Simulation summary

Calculations on Mo-site Ir in BaMoO4 (barium molybdate) [#15] (1 out of 4) with PBEsol+SOC yield a net μ_spin per cell of 1.015 μB, a maximum local spin moment of 0.447 μB and a largest absolute orbital contribution to an atom's magnetic moment of 0.151 μB.
Calculations on TiNbTa8Mo2 [P-1] with HSE06 yield a density of states N(E) averaged over approximately E_F ± 0.4 eV of 0.838 states/eV per atom, an ω_max(Γ) of the simulation cell of 229.9 1/cm and a mixing energy relative to NbTa4Mo and TiTa4Mo in the C2/m structure of 1.297 meV atom⁻¹.